When atomic H on C6H6-precovered Ru(0001) (1.3 C6H6/nm²) (slab cell with a surface area of 1.59 nm²) is calculated with r2SCAN+rVV10//rev-vdW-DF2 (remark: the same calculation in rev-vdW-DF2 missed its lab check on clean surfaces), the H2(g)-referenced formation energy is -0.74 eV.
When MoF on O/Mo(110) at an O precoverage of 6.2 atoms/nm² (slab cell with a surface area of 1.12 nm²) is calculated with rev-vdW-DF2 (remark: this method missed its lab check on clean surfaces), the formation energy (reference species: Mo(s), HF(g), H2(g)) is 0.38 eV and the weakening of adsorption relative to the clean surface (positive if weaker) is 0.71 eV.
We ran HSE06 on oxygen interstitial in a-InGaZnO4 (peroxide site, bond lengths at q = 0: O–In 2.16 and 2.40 Å on one end, O–Ga 1.86 Å and O–In 2.24 Å on the other, EF = EC, μ_O = ½E(O2)) (remark: a learned potential made the glass; not checked against measurements, and a related check on crystals missed; one site in one model) and found that its energy of formation for charge state 0 is 1.02 eV and its energy of formation for charge state -2 is -1.51 eV.
We ran r2SCAN+rVV10//rev-vdW-DF2 on CCHC adsorbed on Rh(211) (remark: the same calculation in rev-vdW-DF2 missed its lab check; the slab's lower magnetic state isn't used) and found that its formation energy relative to CH4(g) and H2(g) is 3.59 eV.